Computed values

crystal & space group & system & theory & computed VBM–CBM gap [eV] \\
\hline
tetragonal InBN$_2$ & P-4m2 & biaxially strained by -1% in the (001) plane & HSE06@PBE & 1.94 \\